Simulation summary

Crystal & System & Theory & Remark & Ga 2p chemical shift in binding energy, referenced to the average of all Ga sites in the defect-free film [eV] \\
\hline
amorphous form of InGaZnO4 & Ga atom (neighbours O at 1.82, 1.84, 1.84 and 1.90 Å; nearest metal In at 3.01 Å; 2.5 Å from the defect) at interstitial H (charge +1; as a hydroxyl; nearest metals Ga at 2.5 Å, Zn at 2.5 Å, Zn at 2.7 Å, Ga at 2.8 Å and Ga at 3.0 Å) & HSE06 ΔSCF on r2SCAN geometries & not checked against measurements; a learned potential made the glass; includes a lasting rearrangement of the glass; without the cell's charged background, about 0.2 eV higher per unit of positive charge & 0.24 \\